DFT results

substitutional Rh on the Mo site in freestanding 2H-MoS₂ monolayer | HSE06 hybrid DFT (remark: such values missed their lab check) | transition level ε(-/0) measured from the VBM 1.62 eV | transition level ε(-/0) measured down from the CBM 0.60 eV | vacuum-referenced (0/-1) charge transition level -4.76 eV
an extra Al atom in amorphous Y2O3, mean over cells' lowest sites | r2SCAN meta-GGA (remark: not checked against measurements; a learned potential made the glass; charge or spin leaves the guest in some cells; a charge between them is left out, as it didn't stay on the guest) | transition level ε(+/3+) measured from the VBM 3.42 eV
beta-silicon nitride, Zn_Si center | r2SCAN with HSE06 band edges (remark: the host's gap may be too narrow) | transition level ε(-/0) measured from the VBM 1.04 eV | transition level ε(-/0) measured down from the CBM 4.73 eV | transition level ε(2-/-) measured from the VBM 1.73 eV | transition level ε(2-/-) measured down from the CBM 4.04 eV
monoclinic gallium oxide, V_O-Hᵢ complex, O site, CN = 4 (Ga), d_avg = 2.01 Å, M = 0 μB (q = +3), 1 μB (q = +2), metastable at q = +2 | r2SCAN meta-GGA (remark: one charge is never the lowest (negative U); the pair isn't bound at some charges; this method missed its lab check) | transition level ε(2+/3+) measured from the VBM 2.61 eV | transition level ε(2+/3+) measured down from the CBM 0.41 eV
borosilicate glass (4 B : 15 Si) with a single Ru interstitial, averaged over the lowest-energy site in each cell | DD-PBE0 on r2SCAN geometries (remark: not checked against measurements; the glass is a bond-switching model) | transition level ε(2+/3+) measured from the VBM 1.01 eV | transition level ε(+/2+) measured from the VBM 3.80 eV | transition level ε(0/+) measured from the VBM 7.00 eV | transition level ε(-/0) measured from the VBM 7.63 eV
indium phosphide, Cu_In center, global-minimum configuration found for each charge state | HSE06 hybrid DFT | transition level ε(2-/-) measured from the VBM 0.67 eV | d(ET − EV)/dp, -1/-2 level 5 meV/GPa | shift per unit pressure of the (-1/-2) trap depth measured from the conduction band edge, EC − ET 84 meV/GPa
silicon, Siᵢ center, global-minimum configuration found for each charge state | DD-r2SCAN | transition level ε(0/2+) measured from the VBM 0.64 eV | d(ET − EV)/dp, +2/0 level 1 meV/GPa | shift per unit pressure of the (+2/0) trap depth measured from the conduction band edge, EC − ET -18 meV/GPa
HZO in Cmmm, Ti_Zr center | r2SCAN with HSE06 band edges (remark: less sure for a partly filled d or f shell; the host's gap may be too narrow; this method missed its lab check) | transition level ε(-/0) measured from the VBM 3.85 eV | transition level ε(-/0) measured down from the CBM 1.44 eV
missing Mo atom next to an adsorbed H atom in unsupported monolayer 2H-MoSe₂ | r2SCAN+rVV10 + spin-orbit coupling (remark: such values missed their lab check) | transition level ε(0/+) measured from the VBM -0.01 eV | transition level ε(0/+) measured down from the CBM 1.47 eV | vacuum-referenced (+1/0) charge transition level -5.49 eV | transition level ε(-/0) measured from the VBM 0.83 eV | transition level ε(-/0) measured down from the CBM 0.63 eV | vacuum-referenced (0/-1) charge transition level -4.65 eV
copper adatom on free-standing single-layer phosphorene | dielectric-dependent range-separated hybrid r2SCAN (remark: such values missed their lab check) | transition level ε(0/+) measured from the VBM 1.17 eV | transition level ε(0/+) measured down from the CBM 0.98 eV | vacuum-referenced (+1/0) charge transition level -4.59 eV | transition level ε(-/0) measured from the VBM 1.62 eV | transition level ε(-/0) measured down from the CBM 0.53 eV | vacuum-referenced (0/-1) charge transition level -4.13 eV
monoclinic hafnium oxide in P2₁/c, F_O-N_O complex, global-minimum configuration found for each charge state | HSE06 hybrid DFT (remark: the pair may not be bound; its two charges lie on unlike sites or axes; not checked against measurements) | transition level ε(0/3+) measured from the VBM 1.50 eV | d(ET − EV)/dp, +3/0 level -5 meV/GPa | shift per unit pressure of the (+3/0) trap depth measured from the conduction band edge, EC − ET 6 meV/GPa
Cl adatom on a freestanding 1T-phase HfSe₂ monolayer | HSE06 hybrid DFT (remark: depends on the cell's size; one charge is never the lowest in HSE06 (negative U); such values missed their lab check) | transition level ε(0/+) measured from the VBM 0.46 eV | transition level ε(0/+) measured down from the CBM 0.90 eV | vacuum-referenced (+1/0) charge transition level -5.68 eV
4H-silicon carbide in P6₃mc, N_C-P_Si complex, global-minimum configuration found for each charge state | DD-r2SCAN (remark: the pair may not be bound; not checked against measurements) | transition level ε(0/2+) measured from the VBM 2.16 eV | d(ET − EV)/dp, +2/0 level 16 meV/GPa | shift per unit pressure of the (+2/0) trap depth measured from the conduction band edge, EC − ET -13 meV/GPa
t-zirconia, Ptᵢ center | G₀W₀@r2SCAN + r2SCAN relaxation energies (remark: a lower state may be missing; spin-orbit coupling matters here, and is left out; less sure for a partly filled d or f shell; an unsure finite-size correction; the host's gap may be too narrow; not converged with the cell's size; not checked against measurements) | transition level ε(4+/5+) measured from the VBM 0.82 eV | transition level ε(2+/4+) measured from the VBM 2.45 eV
YAG (Y3Al5O12) in Ia-3d, B on Y's site | r2SCAN with HSE06 band edges (remark: the carriers may be the host's own; a charge may not be stable; the host's gap may be too narrow) | transition level ε(-/0) measured from the VBM 5.89 eV | transition level ε(-/0) measured down from the CBM 0.36 eV | transition level ε(2-/-) measured from the VBM 5.91 eV | transition level ε(2-/-) measured down from the CBM 0.34 eV
diamond (carbon), Hᵢ center, global-minimum configuration found for each charge state | HSE06 hybrid DFT | transition level ε(-/0) measured from the VBM 3.95 eV | d(ET − EV)/dp, 0/-1 level 3 meV/GPa | shift per unit pressure of the (0/-1) trap depth measured from the conduction band edge, EC − ET 2 meV/GPa
cubic scandium oxide, S_O center | HSE06 hybrid DFT (remark: the host's gap may be too narrow) | transition level ε(2+/4+) measured from the VBM 1.58 eV | transition level ε(2+/4+) measured down from the CBM 4.13 eV | transition level ε(0/2+) measured from the VBM 2.04 eV | transition level ε(0/2+) measured down from the CBM 3.68 eV
adatom of H on the Se face on free-standing monolayer WSSe (Janus 2H) | rev-vdW-DF2 (remark: the same atoms are lower as another defect; such values missed their lab check) | transition level ε(0/+) measured from the VBM 0.62 eV | transition level ε(0/+) measured down from the CBM 1.12 eV | vacuum-referenced (+1/0) charge transition level -5.02 eV | transition level ε(-/0) measured from the VBM 1.35 eV | transition level ε(-/0) measured down from the CBM 0.39 eV | vacuum-referenced (0/-1) charge transition level -4.29 eV
MgAl2O4 spinel in Fd-3m, C on O's site | DD-RSH-CAM (remark: the host's gap may be too wide) | transition level ε(2-/-) measured from the VBM 6.73 eV | transition level ε(2-/-) measured down from the CBM 2.50 eV
Se vacancy filled by CH in a freestanding 2H-WSe₂ monolayer | r2SCAN+rVV10 + spin-orbit coupling (remark: a shallow level, mostly set by the cell's size; depends on the cell's size; such values missed their lab check) | transition level ε(-/0) measured from the VBM 0.39 eV | transition level ε(-/0) measured down from the CBM 1.02 eV | vacuum-referenced (0/-1) charge transition level -4.69 eV
germanium, Cu_Ge center | DD-RSH-CAM + a hydrogenic model with r2SCAN's band mass (remark: an unsure finite-size correction; spin-orbit coupling matters here, and is left out; less sure for a partly filled d or f shell; this method missed its lab check) | transition level ε(-/0) measured from the VBM 0.01 eV | transition level ε(-/0) measured down from the CBM 0.70 eV; vs measured: Ge (Fd-3m): defect level above the valence band = 0.04 eV (for Cu, acceptor, lowest level), defect level below the conduction band = 0.26 eV (for Cu, acceptor)
zinc-blende GaP in F-43m, O on P's site next to Zn on Ga's site, net spin 1 μB at charge -1 and 0 μB at charge -2 | DD-r2SCAN (remark: one charge is never the lowest (negative U); the pair isn't bound at some charges) | transition level ε(2-/-) measured from the VBM 1.94 eV | transition level ε(2-/-) measured down from the CBM 0.42 eV
O adatom on free-standing monolayer SnS (puckered) | HSE06 hybrid DFT (remark: an unsure charge correction; such values missed their lab check) | transition level ε(0/2+) measured from the VBM 0.17 eV | transition level ε(0/2+) measured down from the CBM 2.06 eV | vacuum-referenced (+2/0) charge transition level -5.04 eV | transition level ε(2-/0) measured from the VBM 1.65 eV | transition level ε(2-/0) measured down from the CBM 0.58 eV | vacuum-referenced (0/-2) charge transition level -3.56 eV
aluminum nitride, Ca_Al center | HSE06 hybrid DFT (remark: a lower state may be missing; the host's gap may be too narrow; not checked against measurements) | transition level ε(0/+) measured from the VBM 0.47 eV | transition level ε(0/+) measured down from the CBM 5.13 eV | transition level ε(-/0) measured from the VBM 1.01 eV | transition level ε(-/0) measured down from the CBM 4.59 eV